La2Pd3AlSi4 [P-4m2] by r2SCAN => worst-axis resistivity scaling figure of merit ρ_0 × λ 43.8 ×10⁻¹⁶ Ω m²
LaYNi2Ga2 [No. 164] by r2SCAN => worst-axis resistivity scaling figure of merit ρ_0 × λ 14.3 ×10⁻¹⁶ Ω m²
CaCrFeP2 [No. 119] by r2SCAN => worst-axis resistivity scaling figure of merit ρ_0 × λ 238 ×10⁻¹⁶ Ω m²
Zr2TiNbN [No. 123] by r2SCAN => worst-axis resistivity scaling figure of merit ρ_0 × λ 13.0 ×10⁻¹⁶ Ω m²